Computed values

YTeF (No. 186), keeping the YSeF lattice
functional: DSH
calculated E$_g$ (direct): 2.805 eV

CuHg$_2$GaTe$_2$SeS (No. 1)
functional: HSE06 hybrid DFT
reciprocal of the direction-averaged inverse hole effective mass: 0.166 mₑ
enthalpy of mixing ΔH$_{mix}$ from the Cm end members CuHg$_2$GaTe$_3$S and CuHg$_2$GaSe$_3$S: 2.215 meV/atom

Zr-Ru-Cu compound Zr$_4$RuCu (No. 65)
functional: AM05
calculated band gap: 0.00 eV

sodium lithium zirconium selenide NaLiZrSe$_3$ (No. 12)
functional: r2SCAN meta-GGA
V/N: 22.5 Å^3/atom

Rb2LiIrCl6 (I4/m)
functional: r2SCAN meta-GGA
remark: doubtful
V/N: 24.3 Å^3/atom

B1 SrO, +1.6% equibiaxial strain in (001)
functional: DFT-LDA
ε$_s$: 20.9
expt.: unstrained SrO (Fm-3m): static permittivity = 13.3 (273 K, at 2 MHz)

scandium hafnium phosphide ScHfP$_2$ (No. 166)
functional: PET-OMAD-S (machine-learned potential)
ΔH$_f$: -1.49 eV/atom

Ce2Co2Si3Ge3 (C2)
functional: r2SCAN meta-GGA
ΔH$_f$: -0.58 eV/atom

barium manganese lead germanide Ba$_2$Mn$_4$PbGe$_3$ (No. 38)
functional: DFT (PBEsol)
ΔH$_f$: -0.13 eV/atom

InGa$_3$BBi$_5$ (No. 160)
functional: DFT-LDA
N(E) within ~0.2 eV of E$_F$: 0.126 states/eV per atom

Ag2ZnSiO4 (I-42m)
functional: r2SCAN+D3(BJ)-ATM
remark: doubtful
relative permittivity ε$_r$ (electronic contribution, averaged over directions): 4.231
n$_∞$ (orientational average): 2.057

MgIn5O8 (F-43m)
functional: r2SCAN meta-GGA
mass density: 6.372 g/cc
average nearest-neighbor distance: 2.135 angstrom
cell parameter a: 9.115 angstrom
In–neighbour distance averaged over the 4 closest atoms: 2.190 angstrom

TaZn4PN6 (Cm, #8)
functional: WC
calculated band gap: 2.28 eV

Sr2Se3 (I41md), at 3 GPa
functional: HSE06 hybrid DFT
frequency of the lowest Γ-point optical mode (negative values denote imaginary frequencies): 25.19 cm-1

TiO$_2$-II (No. 60), +5.4% shear, axes [001] and [100]
functional: r2SCAN meta-GGA
average nearest-neighbor distance: 1.872 angstrom
shortest O–X distance (X in the first shell): 1.857 angstrom
longest O–neighbour distance in the first coordination sphere: 2.122 angstrom

Mg-Cu-Pt-Zn compound Mg$_2$CuPt$_3$Zn$_6$ (No. 44)
functional: DFT-LDA
N(E) within ~0.4 eV of E$_F$: 0.322 states/eV per atom

WSCl$_4$ (No. 2), pressure: 0.5 GPa
functional: r2SCAN+D3(BJ)
calculated band gap: 1.98 eV

Sc-Al compound ScAl$_2$ (No. 194)
functional: r2SCAN meta-GGA
V/N: 18.0 Å^3/atom

AuCuGa2O4 (P-6m2), at 8 GPa
functional: HSE06 hybrid DFT
calculated band gap: 1.55 eV

La3RuZn2 (P4/mmm)
functional: BEEF-vdW
frequency of the lowest Γ-point optical mode (negative values denote imaginary frequencies): 60.09 cm-1

yttrium silver selenide YAgSe$_2$ (No. 156)
functional: DFT (PBEsol)
V/N: 25.2 Å^3/atom

V-Ir-Au compound V$_4$IrAu (No. 123)
functional: DFT (PBEsol)
V/N: 13.8 Å^3/atom

aluminum tin selenide Al$_2$SnSe (No. 122)
functional: PET-MAD-S 1.6 (machine-learned potential)
bulk modulus B$_0$: 51 GPa

PbRuTeO$_6$ (No. 149), +2% equibiaxial strain in (0001)
functional: HSE06 hybrid DFT
lattice strain perpendicular to the (0001) planes: -2.098 %